Calculated properties

1. hawleyite (cadmium sulfide), biaxial ε∥ = -1%, (001) plane: Stillinger-Weber (force field) energy relative to the unstrained structure 1.891 meV atom⁻¹, mean in-plane stress (negative in compression) -1.236 GPa
2. Bi2Ba2O2Se3 (C2/m, #12), uniaxially strained by +1.5% along [010]: PET-MAD-S 1.6 (machine-learned potential) energy relative to the unstrained structure 1.211 meV atom⁻¹, uniaxial stress σ (positive in tension) 0.950 GPa